Computed values

compound & space group & functional & harmonic average of the effective mass of holes over crystal directions [m0] & mixing energy relative to CdP2 and CdAs2 in the Pna21 structure [meV atom⁻¹] \\
\hline
ordered CdAs0.75P1.25 & P1, triclinic & r2SCAN meta-GGA & 0.611 & 21.32 \\